[PBEsol] RuS2 (Pnnm), (100) surface, 9.0 Å film: mean distance to the closest neighbouring atom = 2.194 Å, film thickness t from the outermost nuclear positions = 8.411 Å, minimum interatomic distance = 2.103 Å
[PBE] ScTeCl, Si substituting for Sc in a sheet, under +1% of biaxial strain in its plane, 8.33% Si: total magnetization of the cell = 1 μB, maximum local spin moment = 0.207 μB
[r2SCAN] S3 Se1 Ta1 W1 (P3m1), bismuth at the selenium position (next to 3 W), 1 in 6: mean density of states in a window of roughly ±0.4 eV centred on EF = 0.458 states/eV per atom
[PBE] Co2 I1 Pr2 (P6_3/mmc): average volume per atom = 25 Å3/atom
[r2SCAN] Cu2 Na1 (Fd-3m), cadmium at the copper position, 1 in 16: mean density of states in a window of roughly ±0.4 eV centred on EF = 0.282 states/eV per atom
[PBE+D3(BJ)] Ga5AlAs6 (R3), neutral As-on-Ga antisite (site 1 of 3), 24-atom cell: computed ε(lowest unoccupied) − ε(highest occupied) = 0.000 eV
[LDA] Pb2 Se1 Te1 (11-20) surface (R-3m), 8.8 Å film: E_surf = 0.4 J/m²
[LDA] In6 S1 Se5 (Cm) (remark: doubtful: it includes the strain energy of another functional's geometry): formation enthalpy = -0.5 eV per atom
[PBE+U] rutile TiO2 (P42/mnm), (001) surface, 4.4 Å film: CBM depth below vacuum = 3.2 eV [experiment: TiO2 (rutile, P42/mnm): electron affinity 4 eV]
[revPBE] In1 Tl1 (11-20) surface (R-3m), 10.4 Å film: E_surf = 0.3 J/m²
[PBE] Cu1 Sn4 (110) surface (Ccce), 11.4 Å film: E_surf = 0.4 J/m²
[PBE+D3(BJ)] S4 Se2 Sn3 (P-3m1), niobium at the tin position (next to 6 S), 1 in 12: cell parameter a = 3.720 Å, unit-cell edge length c = 17.59 Å, average distance from the dopant site to its 6 nearest neighbors = 2.495 Å, ΔV_atom/V_atom = -1.128 %